DFT results

| Formula | Symmetry | Case | Method | Remark | Result |
|---|---|---|---|---|---|
| monoclinic perovskite lanthanum vanadite | - | - | PBEsol+U | - | wavenumber of the most intense infrared band 363 cm^-1; band strength A of the most intense IR absorption 876 km/mol; total infrared absorption intensity 5261 km/mol; maximum polar-mode LO frequency ω_LO 660 cm^-1 |
| tellurite (tellurium dioxide) | - | at 300 K | r2SCAN+rVV10 | - | median v_g (heat carriers, highest-κ direction) 1.9 km/s; κ-weighted median phonon lifetime for transport along the most conductive direction 12 ps |
| calcium orthostannate | Pbam, no. 55 | - | r²SCAN | - | Frohlich parameter (hole) 5.0; Frohlich parameter (electron) 1.7 |
| CrVO3 | R-3, no. 148 | at 600 K | r2SCAN+U | - | a-axis lattice thermal conductivity 14 W/(m K); κ_lat (b axis) 14 W/(m K); κ_lat (c axis) 15 W/(m K) |
| InMoSbO6 | P42nm, no. 102 | - | r²SCAN | - | c_V(298 K) 0.395 J/(g K) |
| Rb2CoF6 | Fm-3m, no. 225 | - | r2SCAN+U and HSE06 | - | maximum polar-mode LO frequency ω_LO 672 cm^-1 |
| Ge7Si9 | Pm | - | r2SCAN+SOC | The undoped crystal's own electrons and holes change the coefficient by 10 μV/K or more up to 10¹⁸ per cm³ at 600 K and up to 10¹⁹ at 900 K, and the second set's often at heavier doping and lower temperature too. Those values hang on the gap, and on giving electrons and holes the same relaxation time. r2SCAN usually makes a gap too narrow. HSE06 gives these bands a gap of 0.95 eV | intrinsic carrier concentration at 300 K 6.2e+13 cm⁻³; intrinsic carrier concentration at 600 K 9.8e+16 cm⁻³; intrinsic carrier concentration at 900 K 1.6e+18 cm⁻³ |
| beta-lanthanum scandium borate | R32, no. 155 | - | r²SCAN | - | root mean square atomic displacement (La, ∥ c, 298 K) 0.092 Å; √⟨u_⊥c²⟩ of La at 298 K 0.096 Å; root mean square atomic displacement (Sc, ∥ c, 298 K) 0.081 Å; √⟨u_⊥c²⟩ of Sc at 298 K 0.069 Å; root mean square atomic displacement (B, ∥ c, 298 K) 0.090 Å; √⟨u_⊥c²⟩ of B at 298 K 0.074 Å |